First-principles data

loss of one I atom from adsorbed SiI3CH2CHCH2 to the Co/Si-terminated CoSi2(110) surface, leaving SiI2CH2CHCH2* and I* by optB88-vdW//rev-vdW-DF2 (remark: not checked against measurements) -> energy change of the surface reaction, each species adsorbed on its own -1.44 eV
cubic ordered ZnSe0.25S0.75 [P-43m, cubic], interstitial Mg, chemically ordered alloy by r2SCAN with HSE06 band edges (remark: a lower state may be missing; a further charge may be stable) -> highest stable charge q 2 e
amorphous 1:3:2 indium-gallium-zinc oxide, O atom (neighbours Zn at 1.93 Å (which has 5 O), Ga at 1.94 Å (3 O), Zn at 2.10 Å (4 O), Zn at 2.10 Å (4 O); 3.27 Å from the defect) at an O vacancy (charge 0; the missing O was bonded to 2 Ga and 2 Zn; nearest metals Zn at 1.5 Å, Ga at 1.5 Å, Zn at 2.3 Å, Ga at 2.3 Å and Ga at 3.5 Å), 1 eV broadening, energies calibrated against the measured ZnO peak by r2SCAN with half a core hole (remark: such values missed their lab check; a learned potential made the glass) -> onset energy of the oxygen K-edge NEXAFS spectrum at the 0.25 Mb level 532.01 eV, centre of gravity of the oxygen K-edge X-ray absorption spectrum over 528–548 eV 538.85 eV, O K-edge NEXAFS peak position (1st of 2) 535.0 eV, O K-edge absorption peak energy (2nd of 2 peaks) 543.9 eV
hydroxylated monoclinic HfO2(-111) with terminal and bridging OH densities of 2.3 and 2.3 nm⁻² respectively, band of the torsion of OH bonded to Hf (mixed with the Hf-O stretch of OH bonded to Hf; one mode per cell) at the reacting site before the step O-H* + AlMe3 → O-AlMe2* + CH4, in-plane cell area of 1.3 nm² by DFT-PBEsol (remark: not checked against measurements) -> infrared band strength per cell for out-of-plane polarisation 39 km/mol
bare Ge(100) in the p(2×2) buckled-dimer reconstruction, C atom (bonded to H and 2 C, and to Ge of the surface) of intact adsorbed Pt(MeCp)Me3, surface coverage 0.78 nm⁻² by r2SCAN ΔSCF on r2SCAN+rVV10 geometries (remark: its lab check passed, but had no case like this; partly dissociated, with a bond stretched by over 18%; at best metastable, as a reacted form is lower) -> E_B(C 1s) (adsorbate-free surface E_vac = 0, calibrated to one experimental line) 289.22 eV
reaction Al(CH3CH(CH2)CH3)2(Cp)* → Al(CH3CH(CH2)CH3)2* + (Cp)* on Al/Cu-terminated θ-CuAl2(101) by harmonic transition-state theory on RPBE//rev-vdW-DF2 (remark: only an estimate, as no saddle converged; the reactant is unbound in this method, so this means little) -> base-10 logarithm of the forward reaction rate constant in s⁻¹ at 200 °C 9.2, base-10 logarithm of the forward reaction rate constant in s⁻¹ at 300 °C 9.8, base-10 logarithm of the forward reaction rate constant in s⁻¹ at 400 °C 10.3
tetragonal dititanium nitride [P42/mnm, tetragonal], V dissolved, chemical potentials bounded by the elemental phases or spontaneous vacancy formation, competing compounds not considered by PBEsol on r2SCAN geometries (remark: not checked against measurements) -> equilibrium E_a for interstitial diffusion from the ground-state site, Ti-rich 4.21 eV, equilibrium E_a for interstitial diffusion from the ground-state site, N-rich 6.42 eV
hexagonal La2O3 with a bare (0001) surface, O atom (in C5H7O2; bonded to C, and to 3 La of the surface) of reacted acetylacetone (enol) (split into C5H7O2 (on La) and H (on O)), surface coverage 0.83 nm⁻² by r2SCAN on r2SCAN+rVV10 geometries (remark: other products may be lower; a little less sure, as it converged slowly) -> q_Bader(O) with the core hole (hole charge included) -0.76 e, change in adsorbate Bader electron population from the ground state to the core-hole state (overestimates electron transfer) 0.16
4H-silicon carbide, Mg substituting for Si paired with B substituting for C, 4H polytype, charge 0, spin 1/2, on the hexagonal site of Si and the quasi-cubic site of C, about C1 symmetry, nucleus: B with 3 Si at 1.93 Å and 1 Mg at 2.29 Å, part of the defect, 3.6 Å from the atom with the most spin by DFT-HSE06 (remark: this charge is never the stable one) -> e²qQ/h for ¹¹B 5.40 MHz, nuclear quadrupole coupling asymmetry η 0.05, local spin population from Voronoi analysis 0.009 electrons, p-projected spin magnetization within the atom's PAW sphere 0.010 electrons
SiH4 adsorbed on Ru/Si-terminated CsCl-type RuSi(110) precovered with 13.4 O per nm², in-plane cell area 0.97 nm² by RPBE//rev-vdW-DF2 (remark: the same calculation in rev-vdW-DF2 missed its lab check on clean surfaces; the surface itself rearranges; the layer rearranges into a lower form than its reference; it may split as it lands; may include a further rebuilding of the surface) -> binding energy to the surface (negative if bound) 0.15 eV
the reaction (CH3)3CNH2* → CH3C(CH2)(CH3)NH2* + H* on Rh(111) precovered with 2.5 Me-amd per nm², 1.57 nm² cell, Me-amd: N,N'-dimethylacetamidinate by rev-vdW-DF2 (remark: this method missed its lab check on clean surfaces' barriers) -> reaction barrier measured from the adsorbed reactant 0.71 eV
aqueous [In(C2HO4)(H2O)5]²⁺, octahedral, singlet, ligand bound by 1 carboxyl O, protonated at carboxyl O; ligand, in any protonation state: oxalate by ωB97M-V/SMD//B3LYP-D4 with no outer waters -> In partial atomic charge (IAO) 1.72 e, Knizia IAO charge on the oxalate ligand -0.64 e, mean IAO charge of the aqua ligands 0.18 e, IAO charge on the most positive H 0.449 e
an extra Rh atom in amorphous Si2N2O, charge +3, Fermi level at mid-gap, mean over cells' lowest sites by PBEsol on r2SCAN geometries (remark: not checked against measurements; a learned potential made the glass; the guest binds to a flaw of the glass in some cells) -> dissolution energy relative to bulk Rh 7.39 eV, dissolution energy with respect to a free Rh atom 0.72 eV
β-Si3N4(0001) with 6.0 NH2/nm² and 6.0 NH/nm², band of the bend of NH bonded to two Si (mixed with the antisymmetric Si-N stretch of NH bonded to two Si; the higher in wavenumber of 2 such; 2 modes per cell) at the reacting site after the step N-H* + HfCl4 → N-HfCl3* + HCl, in-plane cell area of 1.5 nm² by DFT-PBEsol (remark: not checked against measurements; the product may have lower forms) -> infrared band strength per cell for out-of-plane polarisation 21 km/mol
cubic LaAl2 [Fd-3m, cubic], one excess La atom, in an Al site, the original Al pushed off it by r2SCAN + defect scattering theory (remark: not checked against measurements; less reliable, as a host atom has left its site) -> residual resistivity per atomic percent in the dilute limit 82.3 μΩ cm per at.%
bixbyite indium oxide [Ia-3, cubic], Ir substituting for In, charge +1, spin 1/2, on the In site with 6 O at a mean 2.18 Å, about Ci symmetry, nucleus: In with 6 O at 2.11 to 2.29 Å, 3.35 Å from the atom with the most spin, mean of 2 alike by DFT-HSE06 -> local spin population from Voronoi analysis 0.011 electrons, s-projected spin magnetization within the atom's PAW sphere 0.006 electrons, p-projected spin magnetization within the atom's PAW sphere 0.006 electrons, atomic d spin population ρ_d (PAW sphere) 0.002 electrons